free-standing (111) slab of polar orthorhombic (Pca21) Hf0.5Zr0.5O2 with 6 cation layers, polarization along c, alternating Hf and Zr planes, 1×2 surface cell, 2 × (OH⁻ on +P, H⁺ on −P), 2 Y on Hf sites and 1 O vacancy per 91 Å² cell, dopants in the surface cation layer on the +P side | r2SCAN on r2SCAN+rVV10 geometries (remark: not checked against measurements; includes a lasting rearrangement of the host) | energy of solution of cubic bixbyite Y2O3 with formation of monoclinic HfO2 -1.046 eV per Y